Crystal  Symmetry  Functional  Reflectivity at 450 nm [%]  Reflectivity at 550 nm [%]  Reflectivity at 633 nm [%]  Reflectivity at 650 nm [%]
ZrNb<sub>4</sub>Mn<sub>5</sub>  P4/mmm  DFT-r2SCAN  58  57  59  59
Sc5Al2As  I4/mcm  DFT-r2SCAN  45  47  53  54
SrMgGa  C2/m  DFT-r2SCAN  56  58  59  59
HfTiSnC  P63mc  DFT-r2SCAN  48  46  48  47
TaCuAl  Amm2  DFT-r2SCAN  49  54  58  59
Zr<sub>5</sub>RuRh<sub>2</sub>  Pbam  DFT-r2SCAN  53  57  62  62
NiMn<sub>2</sub>S<sub>4</sub>  Fd-3m  DFT-r2SCAN  41  30  33  33
ordered SrIn<sub>0.5</sub>Al<sub>1.5</sub>  Cm  DFT-r2SCAN  60  62  57  56
Cu<sub>3</sub>Au<sub>3</sub>Zn<sub>2</sub>  Immm  DFT-r2SCAN  52  71  87  88
La<sub>5</sub>Sn<sub>3</sub>N  P6<sub>3</sub>/mcm  DFT-r2SCAN  45  46  44  43
BaNi<sub>2</sub>Sb<sub>2</sub>  P2<sub>1</sub>/m  DFT-r2SCAN  33  31  42  44
La<sub>2</sub>Ni<sub>4</sub>AlSi<sub>3</sub>  P-4m2  DFT-r2SCAN  43  47  48  48
ordered BaPdGa<sub>0.5</sub>Al<sub>0.5</sub>  Ibam  r2SCAN+rVV10  59  62  64  64
V<sub>2</sub>PtGa  P4/mmm  DFT-r2SCAN  51  54  58  58
YPd<sub>2</sub>O<sub>4</sub>  I4<sub>1</sub>/a  DFT-r2SCAN  28  19  14  14
Er<sub>2</sub>MgGe<sub>2</sub>  P4/mbm  DFT-r2SCAN  48  49  47  47